## Nb2ScAgO7 (space group I-4m2), at 2.5 GPa
PBEsol results
average volume per atom: 13.5 Å³/atom

## Cu2AuAl (space group Fm-3m), at 2.5 GPa
r²SCAN results
average volume per atom: 13.5 Å³/atom